## ordered Mg0.25Zn0.75O (space group Pm, No. 6)
r²SCAN results
⟨d⟩ from the O site to its 4 NNs: 1.973 Å